DFT results

Li₂SnBr₆ (space group P3̄1m) | vdW-DF | shear modulus (Hill average): 5.94 GPa | Young's modulus (Hill average): 15.33 GPa | elastic constant C11: 33.05 GPa | elastic constant C12: 9.77 GPa | elastic constant C13: 3.49 GPa
Co₂NiGa (space group P4/mmm) | WC | density of states within about 0.2 eV of the Fermi level: 1.248 states/eV per atom | mean Fermi velocity: 1.751 10⁵ m/s | spin polarisation near the Fermi level: -78.08 % | largest spin moment on one atom: 1.441 μB